Relaxed structures from a DFT study of the etch step (*O)SiF3 + HF(g) → *OH + SiF4(g) (HF breaking the last Si-O back bond; once the site has reacted with 2 HF) on α-cristobalite SiO2(101) with 4.9 NH2 per nm²

They can include metastable forms, forms that only their symmetry keeps from distorting, and reference structures, such as a clean host or a free molecule. Many lattices were held, and may come from another functional. Learned potentials proposed many of the starting structures, and made any amorphous part.

A slab (4 F, 25 H, 7 N, 56 O and 32 Si atoms), relaxed in r2SCAN+rVV10 with the first 40 atoms held:
124
Lattice="12.8567 0 0 -2.0524 12.6918 0 0 0 25" pbc="T T F"
H 7.08 2.814 6
H 3.353 5.987 6
H -0.375 9.16 6
H 8.755 12.333 6
H 1.73 0.184 6.474
H 10.859 3.357 6.474
H 7.132 6.53 6.474
H 3.405 9.703 6.474
O 5.86 1.102 7.332
O 2.133 4.275 7.332
O 11.262 7.448 7.332
O 7.535 10.621 7.332
Si 6.589 2.542 7.355
Si 2.862 5.715 7.355
Si -0.866 8.888 7.355
Si 8.264 12.061 7.355
Si 2.254 0.295 7.843
O 9.267 0.518 7.774
Si 11.383 3.467 7.843
O 5.539 3.691 7.774
Si 7.656 6.64 7.843
O 1.812 6.864 7.774
Si 3.929 9.813 7.843
O 10.941 10.037 7.774
O 0 2.816 7.898
O 9.129 5.989 7.898
O 5.402 9.162 7.898
O 1.675 12.335 7.898
Si 5.232 0.017 8.345
O 2.383 1.84 8.29
Si 1.505 3.19 8.345
O 11.512 5.013 8.29
Si 10.634 6.363 8.345
O 7.785 8.186 8.29
Si 6.907 9.536 8.345
O 4.058 11.358 8.29
O 7.806 2.577 8.414
O 4.078 5.75 8.414
O 0.351 8.923 8.414
O 9.481 12.096 8.414
Si 1.649 8.065 8.85
Si 9.101 1.718 8.851
O 10.408 2.669 8.87
Si 5.376 4.892 8.852
O 6.682 5.844 8.866
O 2.956 9.017 8.867
Si 10.78 11.239 8.852
O -0.775 12.194 8.865
O 5.276 0.643 9.835
O 1.539 3.839 9.818
O 10.687 7.015 9.815
O 6.927 10.165 9.836
O 5.166 4.316 10.345
O 1.437 7.489 10.344
O 8.884 1.142 10.354
O 10.578 10.674 10.354
Si 4.538 0.383 11.243
O 1.691 11.66 11.175
O 0.187 2.183 11.331
Si 0.944 3.613 11.295
O 9.287 5.367 11.294
Si 10.077 6.776 11.282
O 5.704 8.319 11.272
Si 6.298 9.822 11.279
O 3.493 1.589 11.527
O -0.091 4.805 11.633
O 9.047 7.983 11.605
O 5.087 10.769 11.739
Si 9.516 1.362 11.822
Si 2.016 7.663 11.845
H 5.11 11.731 11.842
O 10.97 0.678 11.907
O 7.244 3.815 11.914
Si 5.744 4.402 11.855
O 3.492 7.022 11.945
Si -1.724 10.845 11.865
O -0.275 10.159 12.027
O 9.633 2.914 12.249
O 2.121 9.22 12.271
Si 1.264 10.591 12.322
O -1.587 12.397 12.3
O 5.674 0.353 12.415
Si 12.476 1.087 12.377
O 2.148 3.65 12.375
Si 8.74 4.272 12.356
O 5.802 5.925 12.396
O 11.263 6.801 12.377
Si 5.025 7.34 12.374
O 7.51 9.947 12.383
Si 3.403 2.681 12.736
O 4.777 3.535 12.818
Si -0.286 5.929 12.794
Si 8.851 9.074 12.782
O 8.55 0.592 12.899
O 1.028 6.879 12.864
O 10.108 10.084 12.868
H 3.328 12.508 13.174
H 7.055 10.667 13.732
N 1.602 11.34 13.816
N -0.231 1.738 13.943
N 8.931 4.936 13.911
N 5.242 8.059 13.909
H 8.803 5.939 14.027
H 4.963 9.027 14.021
H 1.202 12.254 14.025
H -0.411 2.733 14.063
N 3.137 1.905 14.23
N -0.545 5.187 14.303
N 8.594 8.318 14.284
Si 8.066 0.882 14.393
H 2.165 1.849 14.52
F 7.507 2.361 14.502
H 7.612 8.188 14.518
H 11.338 5.082 14.571
F 6.828 11.016 14.594
H 12.225 1.222 14.716
H 8.512 4.437 14.685
H 4.951 7.529 14.72
H 1.664 10.777 14.652
F 4.83 12.671 14.889
H 3.744 2.132 15.004
H 0.031 5.449 15.089
H 9.095 8.684 15.082
F 9.249 0.856 15.431

A slab (4 F, 25 H, 7 N, 56 O and 32 Si atoms), relaxed in r2SCAN+rVV10 with the first 40 atoms held:
124
Lattice="12.8567 0 0 -2.0524 12.6918 0 0 0 25" pbc="T T F"
H 7.08 2.814 6
H 3.353 5.987 6
H -0.375 9.16 6
H 8.755 12.333 6
H 1.73 0.184 6.474
H 10.859 3.357 6.474
H 7.132 6.53 6.474
H 3.405 9.703 6.474
O 5.86 1.102 7.332
O 2.133 4.275 7.332
O 11.262 7.448 7.332
O 7.535 10.621 7.332
Si 6.589 2.542 7.355
Si 2.862 5.715 7.355
Si -0.866 8.888 7.355
Si 8.264 12.061 7.355
Si 2.254 0.295 7.843
O 9.267 0.518 7.774
Si 11.383 3.467 7.843
O 5.539 3.691 7.774
Si 7.656 6.64 7.843
O 1.812 6.864 7.774
Si 3.929 9.813 7.843
O 10.941 10.037 7.774
O 0 2.816 7.898
O 9.129 5.989 7.898
O 5.402 9.162 7.898
O 1.675 12.335 7.898
Si 5.232 0.017 8.345
O 2.383 1.84 8.29
Si 1.505 3.19 8.345
O 11.512 5.013 8.29
Si 10.634 6.363 8.345
O 7.785 8.186 8.29
Si 6.907 9.536 8.345
O 4.058 11.358 8.29
O 7.806 2.577 8.414
O 4.078 5.75 8.414
O 0.351 8.923 8.414
O 9.481 12.096 8.414
Si 9.102 1.719 8.848
Si 1.649 8.064 8.848
O 10.408 2.672 8.87
Si 5.375 4.891 8.854
O 6.683 5.842 8.867
O 2.955 9.017 8.867
Si 10.779 11.238 8.852
O -0.775 12.194 8.865
O 5.276 0.637 9.838
O 1.569 3.869 9.804
O 10.666 6.993 9.828
O 6.913 10.17 9.83
O 8.889 1.135 10.342
O 1.433 7.484 10.34
O 5.165 4.318 10.35
O 10.585 10.662 10.35
O 1.716 11.625 11.173
Si 4.565 0.346 11.254
O 0.34 2.144 11.303
Si 1.019 3.609 11.292
Si 10.097 6.738 11.312
O 5.775 8.277 11.276
Si 6.322 9.801 11.287
O 9.367 5.293 11.35
O 3.521 1.544 11.577
O 11.091 0.689 11.729
O -0.06 4.75 11.662
O 9.058 7.928 11.667
O 5.073 10.7 11.748
Si 9.589 1.267 11.791
Si 2.045 7.634 11.829
H 5.036 11.663 11.85
O 7.268 3.797 11.873
Si 5.77 4.383 11.85
O 3.527 7.001 11.882
Si -1.698 10.804 11.857
O -0.252 10.105 11.998
Si 12.562 1.059 12.314
O 9.592 2.789 12.324
O 2.148 9.185 12.28
O 7.548 9.981 12.349
Si 1.279 10.55 12.311
O -1.526 12.353 12.302
O 5.724 0.287 12.404
O 2.232 3.672 12.359
Si 8.762 4.188 12.373
O 5.82 5.896 12.421
O 11.315 6.781 12.374
Si 5.048 7.314 12.358
Si 3.449 2.667 12.755
O 4.838 3.494 12.83
Si -0.247 5.9 12.801
Si 8.84 9.082 12.793
O 8.79 0.308 12.866
O 1.082 6.832 12.858
O 10.136 10.053 12.867
H 7.081 12.092 12.889
H 3.382 12.439 13.161
N 1.597 11.3 13.813
N -0.22 1.711 13.887
N 8.914 4.841 13.942
N 5.195 8.055 13.895
H -0.418 2.703 14.005
H 4.857 9.01 13.954
H 1.196 12.214 14.012
H 8.731 5.836 14.052
N 3.161 1.921 14.262
N -0.511 5.181 14.321
N 8.556 8.367 14.311
F 7.477 2.057 14.386
H 2.181 1.84 14.519
H 12.228 1.186 14.649
H 11.375 5.084 14.6
H 7.58 8.269 14.574
H 1.61 10.731 14.647
H 8.491 4.329 14.704
H 4.857 7.531 14.692
F 5.2 12.126 14.795
H 3.719 2.213 15.052
H 0.077 5.432 15.101
H 9.132 8.622 15.098
Si 7.912 0.796 15.206
F 9.462 0.697 15.429
F 7.329 1.074 16.649

A slab (4 F, 25 H, 7 N, 56 O and 32 Si atoms), relaxed in r2SCAN+rVV10 with the first 40 atoms held:
124
Lattice="12.8567 0 0 -2.0524 12.6918 0 0 0 25" pbc="T T F"
H 7.08 2.814 6
H 3.353 5.987 6
H -0.375 9.16 6
H 8.755 12.333 6
H 1.73 0.184 6.474
H 10.859 3.357 6.474
H 7.132 6.53 6.474
H 3.405 9.703 6.474
O 5.86 1.102 7.332
O 2.133 4.275 7.332
O 11.262 7.448 7.332
O 7.535 10.621 7.332
Si 6.589 2.542 7.355
Si 2.862 5.715 7.355
Si -0.866 8.888 7.355
Si 8.264 12.061 7.355
Si 2.254 0.295 7.843
O 9.267 0.518 7.774
Si 11.383 3.467 7.843
O 5.539 3.691 7.774
Si 7.656 6.64 7.843
O 1.812 6.864 7.774
Si 3.929 9.813 7.843
O 10.941 10.037 7.774
O 0 2.816 7.898
O 9.129 5.989 7.898
O 5.402 9.162 7.898
O 1.675 12.335 7.898
Si 5.232 0.017 8.345
O 2.383 1.84 8.29
Si 1.505 3.19 8.345
O 11.512 5.013 8.29
Si 10.634 6.363 8.345
O 7.785 8.186 8.29
Si 6.907 9.536 8.345
O 4.058 11.358 8.29
O 7.806 2.577 8.414
O 4.078 5.75 8.414
O 0.351 8.923 8.414
O 9.481 12.096 8.414
Si 9.101 1.718 8.848
Si 5.377 4.892 8.85
O 10.408 2.669 8.871
O 6.679 5.849 8.866
Si 1.65 8.065 8.852
O 2.957 9.019 8.865
Si 10.779 11.237 8.854
O -0.775 12.193 8.865
O 5.266 0.649 9.831
O 1.551 3.855 9.811
O 10.677 7.021 9.814
O 6.925 10.165 9.833
O 5.19 4.294 10.338
O 1.457 7.494 10.35
O 8.895 1.13 10.353
O 10.562 10.681 10.355
O 1.728 11.677 11.215
Si 4.538 0.414 11.253
O 0.213 2.216 11.334
Si 0.964 3.648 11.294
O 9.231 5.44 11.308
Si 10.068 6.826 11.29
Si 6.356 9.861 11.305
O 5.64 8.422 11.377
O 3.483 1.612 11.541
H 5.259 11.887 11.519
O -0.073 4.838 11.622
O 9.076 8.054 11.622
O 5.17 10.935 11.678
Si 9.565 1.401 11.799
Si 5.767 4.412 11.845
O 11.011 0.71 11.896
Si 2.032 7.683 11.853
Si -1.707 10.854 11.855
O 7.259 3.804 11.956
O 3.499 7.021 11.974
O -0.258 10.164 11.962
O 9.685 2.965 12.165
O 5.741 0.477 12.349
Si 8.763 4.294 12.345
O 5.846 5.952 12.329
O 2.162 9.247 12.254
Si 1.26 10.594 12.345
O -1.543 12.413 12.268
Si 12.524 1.1 12.365
O 2.168 3.696 12.372
O 11.264 6.815 12.373
Si 5.026 7.341 12.423
O 7.537 10.001 12.388
Si 3.414 2.719 12.738
O 4.787 3.577 12.823
Si -0.279 5.956 12.789
Si 8.855 9.143 12.81
O 8.606 0.665 12.909
O 1.025 6.919 12.868
O 10.137 10.129 12.893
H 4.694 10.882 13.096
H 5.527 0.213 13.253
N -0.164 1.725 13.939
N 8.99 4.897 13.919
N 1.41 11.226 13.907
N 5.248 7.937 14.004
H -0.373 2.708 14.1
H 8.765 5.872 14.101
F 4.476 10.858 14.052
H 1.134 12.179 14.116
N 3.18 1.942 14.238
H 4.912 8.871 14.221
N -0.527 5.198 14.294
N 8.599 8.369 14.303
Si 8.426 0.695 14.488
H 2.206 1.814 14.5
H 11.353 5.079 14.545
H 2.199 10.937 14.467
H 7.622 8.268 14.563
H 12.398 1.165 14.728
H 8.759 4.313 14.711
H 5.022 7.308 14.763
F 6.924 0.844 14.92
H 3.729 2.254 15.026
F 9.169 1.946 15.108
H 0.018 5.508 15.085
H 9.159 8.652 15.093
F 6.979 12.118 15.179

A slab (4 F, 25 H, 7 N, 56 O and 32 Si atoms), relaxed in r2SCAN+rVV10 with the first 40 atoms held:
124
Lattice="12.8567 0 0 -2.0524 12.6918 0 0 0 25" pbc="T T F"
H 7.08 2.814 6
H 3.353 5.987 6
H -0.375 9.16 6
H 8.755 12.333 6
H 1.73 0.184 6.474
H 10.859 3.357 6.474
H 7.132 6.53 6.474
H 3.405 9.703 6.474
O 5.86 1.102 7.332
O 2.133 4.275 7.332
O 11.262 7.448 7.332
O 7.535 10.621 7.332
Si 6.589 2.542 7.355
Si 2.862 5.715 7.355
Si -0.866 8.888 7.355
Si 8.264 12.061 7.355
Si 2.254 0.295 7.843
O 9.267 0.518 7.774
Si 11.383 3.467 7.843
O 5.539 3.691 7.774
Si 7.656 6.64 7.843
O 1.812 6.864 7.774
Si 3.929 9.813 7.843
O 10.941 10.037 7.774
O 0 2.816 7.898
O 9.129 5.989 7.898
O 5.402 9.162 7.898
O 1.675 12.335 7.898
Si 5.232 0.017 8.345
O 2.383 1.84 8.29
Si 1.505 3.19 8.345
O 11.512 5.013 8.29
Si 10.634 6.363 8.345
O 7.785 8.186 8.29
Si 6.907 9.536 8.345
O 4.058 11.358 8.29
O 7.806 2.577 8.414
O 4.078 5.75 8.414
O 0.351 8.923 8.414
O 9.481 12.096 8.414
Si 1.649 8.065 8.849
Si 9.101 1.718 8.851
O 10.408 2.669 8.87
Si 5.376 4.892 8.851
O 6.682 5.844 8.866
O 2.957 9.017 8.867
Si 10.78 11.239 8.852
O -0.775 12.194 8.865
O 5.281 0.641 9.836
O 1.538 3.838 9.819
O 10.69 7.016 9.814
O 6.926 10.165 9.836
O 5.16 4.317 10.344
O 1.437 7.489 10.343
O 8.887 1.141 10.353
O 10.578 10.673 10.354
Si 4.539 0.386 11.244
O 1.69 11.665 11.179
O 0.187 2.181 11.336
Si 0.944 3.611 11.297
O 9.288 5.367 11.291
Si 10.077 6.776 11.279
O 5.695 8.329 11.275
Si 6.3 9.828 11.282
O 3.497 1.598 11.517
O -0.09 4.803 11.634
O 9.045 7.981 11.601
O 5.095 10.784 11.744
Si 9.514 1.366 11.823
Si 2.015 7.663 11.844
H 5.134 11.745 11.848
O 10.965 0.679 11.919
O 7.241 3.817 11.904
Si 5.741 4.405 11.851
O 3.49 7.02 11.945
Si -1.724 10.842 11.865
O -0.273 10.159 12.025
O 9.63 2.918 12.249
O 2.123 9.22 12.268
Si 1.265 10.591 12.322
O -1.592 12.395 12.301
O 5.665 0.358 12.425
Si 12.474 1.086 12.382
O 2.148 3.65 12.377
Si 8.735 4.275 12.352
O 5.804 5.929 12.389
O 11.263 6.801 12.375
Si 5.022 7.342 12.373
O 7.513 9.947 12.384
Si 3.405 2.681 12.733
O 4.774 3.542 12.818
Si -0.288 5.929 12.794
Si 8.852 9.07 12.781
O 8.537 0.602 12.895
O 1.025 6.881 12.864
O 10.111 10.077 12.868
H 3.317 12.498 13.173
H 7.1 10.699 13.744
N 1.605 11.335 13.818
N -0.225 1.737 13.948
N 8.915 4.939 13.908
N 5.238 8.06 13.91
H 8.8 5.944 14.024
H 4.951 9.026 14.02
H 1.208 12.249 14.03
H -0.399 2.733 14.067
N 3.14 1.894 14.222
N -0.549 5.186 14.303
N 8.596 8.307 14.28
Si 8.035 0.902 14.382
H 2.168 1.841 14.514
F 7.421 2.359 14.47
H 7.613 8.179 14.51
H 11.333 5.075 14.565
F 6.924 11.06 14.611
H 12.227 1.224 14.721
H 8.487 4.446 14.679
H 4.949 7.529 14.72
H 1.668 10.769 14.652
F 4.841 12.643 14.885
H 3.748 2.118 14.997
H 0.015 5.464 15.092
H 9.091 8.678 15.079
F 9.214 0.934 15.424

A slab (4 F, 25 H, 7 N, 56 O and 32 Si atoms), relaxed in r2SCAN+rVV10 with the first 40 atoms held:
124
Lattice="12.8567 0 0 -2.0524 12.6918 0 0 0 25" pbc="T T F"
H 7.08 2.814 6
H 3.353 5.987 6
H -0.375 9.16 6
H 8.755 12.333 6
H 1.73 0.184 6.474
H 10.859 3.357 6.474
H 7.132 6.53 6.474
H 3.405 9.703 6.474
O 5.86 1.102 7.332
O 2.133 4.275 7.332
O 11.262 7.448 7.332
O 7.535 10.621 7.332
Si 6.589 2.542 7.355
Si 2.862 5.715 7.355
Si -0.866 8.888 7.355
Si 8.264 12.061 7.355
Si 2.254 0.295 7.843
O 9.267 0.518 7.774
Si 11.383 3.467 7.843
O 5.539 3.691 7.774
Si 7.656 6.64 7.843
O 1.812 6.864 7.774
Si 3.929 9.813 7.843
O 10.941 10.037 7.774
O 0 2.816 7.898
O 9.129 5.989 7.898
O 5.402 9.162 7.898
O 1.675 12.335 7.898
Si 5.232 0.017 8.345
O 2.383 1.84 8.29
Si 1.505 3.19 8.345
O 11.512 5.013 8.29
Si 10.634 6.363 8.345
O 7.785 8.186 8.29
Si 6.907 9.536 8.345
O 4.058 11.358 8.29
O 7.806 2.577 8.414
O 4.078 5.75 8.414
O 0.351 8.923 8.414
O 9.481 12.096 8.414
Si 9.104 1.723 8.839
Si 1.648 8.065 8.848
O 10.41 2.674 8.872
Si 5.376 4.893 8.853
O 6.684 5.842 8.866
O 2.955 9.016 8.867
Si 10.78 11.238 8.853
O -0.775 12.195 8.865
O 5.281 0.626 9.845
O 1.547 3.846 9.815
O 10.66 7 9.825
O 6.924 10.166 9.83
O 8.898 1.145 10.339
O 5.177 4.314 10.35
O 1.425 7.483 10.338
O 10.585 10.671 10.354
Si 4.532 0.366 11.249
O 1.673 11.649 11.179
O 0.217 2.169 11.316
Si 0.958 3.608 11.292
O 9.29 5.349 11.336
Si 10.067 6.772 11.305
O 5.712 8.304 11.263
Si 6.301 9.816 11.28
O 3.5 1.586 11.522
O -0.092 4.782 11.64
O 9.04 7.967 11.656
O 5.04 10.738 11.674
Si 9.544 1.341 11.796
Si 2.017 7.645 11.834
H 5.069 11.7 11.753
O 11.005 0.686 11.898
Si 5.743 4.399 11.864
O 3.493 7.002 11.912
Si -1.73 10.828 11.872
O 7.238 3.796 11.952
O -0.284 10.132 12.04
O 9.61 2.873 12.291
O 2.121 9.201 12.268
Si 1.255 10.567 12.318
O -1.562 12.383 12.301
O 5.642 0.312 12.45
Si 12.516 1.077 12.367
O 2.161 3.65 12.372
Si 8.738 4.248 12.385
O 5.8 5.919 12.409
O 11.275 6.789 12.377
Si 5.019 7.335 12.358
O 7.491 9.959 12.372
Si 3.407 2.671 12.735
O 8.575 0.485 12.806
O 4.779 3.526 12.826
Si -0.281 5.914 12.795
Si 8.806 9.102 12.8
O 1.04 6.856 12.86
O 10.085 10.094 12.866
H 3.268 12.407 13.156
N 1.611 11.314 13.816
N -0.178 1.727 13.932
N 5.185 8.066 13.896
N 8.926 4.885 13.952
H 4.872 9.027 13.971
H 1.194 12.22 14.028
H -0.38 2.713 14.084
H 8.777 5.883 14.089
N 3.135 1.884 14.224
Si 8.237 0.282 14.329
N -0.535 5.17 14.308
N 8.573 8.37 14.322
H 2.158 1.832 14.499
H 11.344 5.076 14.571
H 7.594 8.222 14.553
H 1.642 10.739 14.647
F 5.149 11.826 14.588
H 12.411 1.173 14.734
H 8.548 4.366 14.733
H 4.853 7.54 14.694
F 7.709 1.59 15.019
H 3.724 2.129 15.007
H 0.021 5.473 15.094
H 9.054 8.804 15.1
F 7.488 12.562 15.147
H 8.736 11.395 15.672
F 9.434 10.909 16.046

A slab (4 F, 25 H, 7 N, 56 O and 32 Si atoms), relaxed in r2SCAN+rVV10 with the first 40 atoms held:
124
Lattice="12.8567 0 0 -2.0524 12.6918 0 0 0 25" pbc="T T F"
H 7.08 2.814 6
H 3.353 5.987 6
H -0.375 9.16 6
H 8.755 12.333 6
H 1.73 0.184 6.474
H 10.859 3.357 6.474
H 7.132 6.53 6.474
H 3.405 9.703 6.474
O 5.86 1.102 7.332
O 2.133 4.275 7.332
O 11.262 7.448 7.332
O 7.535 10.621 7.332
Si 6.589 2.542 7.355
Si 2.862 5.715 7.355
Si -0.866 8.888 7.355
Si 8.264 12.061 7.355
Si 2.254 0.295 7.843
O 9.267 0.518 7.774
Si 11.383 3.467 7.843
O 5.539 3.691 7.774
Si 7.656 6.64 7.843
O 1.812 6.864 7.774
Si 3.929 9.813 7.843
O 10.941 10.037 7.774
O 0 2.816 7.898
O 9.129 5.989 7.898
O 5.402 9.162 7.898
O 1.675 12.335 7.898
Si 5.232 0.017 8.345
O 2.383 1.84 8.29
Si 1.505 3.19 8.345
O 11.512 5.013 8.29
Si 10.634 6.363 8.345
O 7.785 8.186 8.29
Si 6.907 9.536 8.345
O 4.058 11.358 8.29
O 7.806 2.577 8.414
O 4.078 5.75 8.414
O 0.351 8.923 8.414
O 9.481 12.096 8.414
Si 9.101 1.718 8.848
Si 5.378 4.894 8.849
Si 1.649 8.064 8.85
O 10.409 2.67 8.871
O 6.685 5.843 8.867
O 2.954 9.018 8.866
Si 10.778 11.236 8.852
O -0.775 12.194 8.868
O 5.243 0.643 9.835
O 1.564 3.868 9.807
O 10.673 7.007 9.821
O 6.932 10.192 9.818
O 8.893 1.139 10.349
O 1.446 7.467 10.337
O 10.583 10.647 10.343
O 5.192 4.318 10.352
Si 4.674 0.376 11.317
O 0.335 2.152 11.319
Si 0.994 3.621 11.287
O 9.34 5.346 11.344
Si 10.099 6.777 11.307
O 5.742 8.352 11.256
Si 6.334 9.864 11.284
O 1.889 11.632 11.365
O 3.572 1.523 11.696
O -0.085 4.754 11.661
O 9.063 7.96 11.665
O 5.089 10.781 11.71
O 11.082 0.71 11.782
Si 9.597 1.322 11.785
Si 5.802 4.447 11.846
Si 2.06 7.632 11.827
Si -1.681 10.797 11.842
O 7.28 3.817 11.937
O 3.542 6.99 11.894
H 5.08 11.735 11.885
O -0.225 10.111 11.951
O 5.942 0.487 12.318
Si 12.575 1.049 12.325
O 9.651 2.859 12.271
O 2.223 3.706 12.347
Si 5.059 7.369 12.341
O 2.164 9.177 12.267
O 7.557 9.996 12.345
O -1.519 12.351 12.26
Si 8.79 4.233 12.378
O 5.876 5.969 12.372
O 11.323 6.807 12.363
Si 1.281 10.536 12.392
Si 3.468 2.755 12.726
O 4.823 3.613 12.841
Si -0.249 5.915 12.795
Si 8.847 9.112 12.796
O 8.753 0.44 12.873
O 1.09 6.826 12.853
O 10.167 10.053 12.869
H 5.76 0.544 13.283
N -0.143 1.666 13.908
N 5.216 8.095 13.881
H 4.944 9.071 13.945
N 8.991 4.85 13.954
N 1.246 11.2 13.952
H -0.342 2.65 14.074
H 8.777 5.832 14.113
H 2.361 1.513 14.346
N 3.222 2.067 14.323
N -0.499 5.187 14.318
N 8.57 8.387 14.315
H 2.056 11.674 14.336
Si 6.862 12.576 14.35
H 11.377 5.036 14.544
H 7.584 8.267 14.534
H 4.296 1.277 14.645
F 5.819 11.444 14.647
F 8.304 12.007 14.635
H 12.375 1.1 14.675
H 8.67 4.291 14.733
H 4.846 7.594 14.678
H 0.761 10.692 14.678
F 5.167 0.66 14.816
H 3.131 2.778 15.043
H -0.014 5.583 15.11
H 9.063 8.765 15.111
F 8.691 1.032 15.404

A slab (3 F, 24 H, 7 N, 56 O and 32 Si atoms), relaxed in r2SCAN+rVV10 with the first 40 atoms held:
122
Lattice="12.8567 0 0 -2.0524 12.6918 0 0 0 25" pbc="T T F"
H 7.08 2.814 6
H 3.353 5.987 6
H -0.375 9.16 6
H 8.755 12.333 6
H 1.73 0.184 6.474
H 10.859 3.357 6.474
H 7.132 6.53 6.474
H 3.405 9.703 6.474
O 5.86 1.102 7.332
O 2.133 4.275 7.332
O 11.262 7.448 7.332
O 7.535 10.621 7.332
Si 6.589 2.542 7.355
Si 2.862 5.715 7.355
Si -0.866 8.888 7.355
Si 8.264 12.061 7.355
Si 2.254 0.295 7.843
O 9.267 0.518 7.774
Si 11.383 3.467 7.843
O 5.539 3.691 7.774
Si 7.656 6.64 7.843
O 1.812 6.864 7.774
Si 3.929 9.813 7.843
O 10.941 10.037 7.774
O 0 2.816 7.898
O 9.129 5.989 7.898
O 5.402 9.162 7.898
O 1.675 12.335 7.898
Si 5.232 0.017 8.345
O 2.383 1.84 8.29
Si 1.505 3.19 8.345
O 11.512 5.013 8.29
Si 10.634 6.363 8.345
O 7.785 8.186 8.29
Si 6.907 9.536 8.345
O 4.058 11.358 8.29
O 7.806 2.577 8.414
O 4.078 5.75 8.414
O 0.351 8.923 8.414
O 9.481 12.096 8.414
Si 9.099 1.719 8.842
Si 5.379 4.896 8.844
Si 1.649 8.063 8.847
O 10.408 2.669 8.872
O 6.684 5.847 8.866
O 2.954 9.017 8.867
Si 10.779 11.238 8.853
O -0.773 12.192 8.867
O 5.287 0.615 9.849
O 1.563 3.839 9.823
O 10.661 7.004 9.822
O 6.934 10.184 9.823
O 8.861 1.139 10.337
O 5.189 4.319 10.338
O 1.436 7.458 10.329
O 10.58 10.667 10.352
Si 4.583 0.399 11.282
O 0.25 2.169 11.326
Si 0.978 3.609 11.307
O 9.294 5.355 11.335
Si 10.069 6.778 11.302
O 5.663 8.388 11.254
Si 6.304 9.877 11.278
O 1.797 11.649 11.278
O 3.512 1.596 11.533
O -0.075 4.784 11.648
O 9.041 7.975 11.648
O 5.085 10.853 11.674
O 11.027 0.68 11.775
Si 9.56 1.326 11.771
Si 5.765 4.458 11.841
Si 2.031 7.641 11.822
O 3.505 6.989 11.923
Si -1.725 10.829 11.865
H 5.196 11.787 11.89
O 7.242 3.817 11.96
O -0.272 10.14 12.013
O 2.145 9.203 12.211
Si 12.503 1.073 12.347
O 9.618 2.863 12.255
O 5.863 5.991 12.34
Si 5.026 7.376 12.342
Si 1.259 10.555 12.344
O -1.57 12.379 12.302
O 2.166 3.652 12.411
Si 8.757 4.238 12.374
O 11.283 6.798 12.368
O 7.504 9.979 12.367
O 5.71 0.475 12.465
Si 3.446 2.704 12.722
O 8.671 0.456 12.843
O 4.76 3.647 12.81
Si -0.272 5.926 12.792
Si 8.812 9.109 12.794
O 1.045 6.873 12.858
O 10.112 10.075 12.872
H 5.385 0.918 13.266
N 12.541 1.716 13.908
N 8.976 4.854 13.948
N 5.202 8.089 13.888
N 1.322 11.233 13.913
H 4.952 9.069 13.96
H -0.388 2.714 14.074
H 8.76 5.836 14.106
H 2.87 1.007 14.242
N 3.472 1.822 14.179
N -0.529 5.198 14.311
N 8.556 8.368 14.309
H 2.24 11.473 14.266
Si 6.728 12.64 14.34
H 11.35 5.074 14.558
H 7.576 8.255 14.555
H 0.803 10.747 14.632
F 5.671 11.517 14.637
H 12.282 1.172 14.715
H 8.662 4.295 14.73
H 4.82 7.587 14.679
F 8.152 12.083 14.709
H 3.5 2.315 15.06
H 0.01 5.521 15.101
H 9.089 8.708 15.096
F 8.487 1.125 15.348
